the gas-phase ligand exchange AlF3 + Al(N(CH3)2)3 → Al(N(CH3)2)F2 + Al(N(CH3)2)2F by ωB97X-D3(BJ) -> Al-N bond length in the first product (bond formed by the reaction) 1.75 angstrom, MBO of the newly formed Al–N bond in product 1 1.23, Hirshfeld partial charge on the Al atom of the first product 0.73 e, Al-F distance (new bond, second product) 1.66 angstrom, MBO(Al–F) for the new bond in the second product 1.05, Al Hirshfeld charge (product 2) 0.64 e